First-principles data

bare 4H-polytype SiC(11$\bar{2}$0), surface Si atom (bonded to 3 C, and to C of the adsorbate; level with the adsorbate-free surface's top heavy atom) beside intact adsorbed pyridine, adsorbate coverage of 0.93 per nm²
functional: r²SCAN on r²SCAN+rVV10 geometries
Bader charge on Si in the ground state: 2.75 e
Bader charge on Si in the core-hole state, including the charge of the hole: 1.72 e